PET-OMat-S (machine-learned potential) gives MoNiCu2 (P4mm) a bulk modulus B_0 of 177 GPa. BEEF-vdW predicts that In substituting for Pd (site 2 of 2) in D024 TiPd3 (P63/mmc) (1 in 36) has a substitution energy E_sub of 0.79 eV. WC gives Y2Rh2Zn (C2/c) an electronic density of states near the Fermi level (within about 0.2 eV) of 0.529 states/eV per atom. r2SCAN meta-GGA predicts that In substituting for Al (10-fold site) in Zr2Al3 (Fdd2) (1 in 18) has an electronic density of states near the Fermi level (within about 0.4 eV) of 0.524 states/eV per atom.